At the r2SCAN meta-GGA level, tetragonal Na$_{2}$SrAl$_{2}$SiO$_{4}$(PO$_{4}$)$_{2}$ in #142 shows a compression modulus of 144 GPa.
At the r2SCAN meta-GGA level, monoclinic Rb$_{3}$GdMgHfO$_{6}$ in #5 shows a compression modulus of 92 GPa.
According to r2SCAN meta-GGA, monoclinic Sc$_{6}$AsS$_{5}$ in #12 has a V/N of 18.1 Å³/atom.
According to r²SCAN+D4, monoclinic CuGa$_{2}$O$_{3}$(OH) in #11 has a modulus of rigidity (G) of 59 GPa and a tensile modulus of 155 GPa.
According to r2SCAN meta-GGA, the (111) surface of orthorhombic Mn2B in Fddd has a surface energy γ of 2.70 J m⁻².
At the r2SCAN meta-GGA level, tetragonal PaFeRu$_{2}$ in #139 shows a net magnetic moment μ of 0.83 μ_B/atom.
At the r2SCAN meta-GGA level, monoclinic TiB$_{2}$O$_{5}$ in #14 shows a modulus of rigidity (G) of 127 GPa and a tensile modulus of 315 GPa.
According to r2SCAN meta-GGA, Hf2Zr5TlC6Bi in P3m1 has a V/N of 16.0 Å³/atom.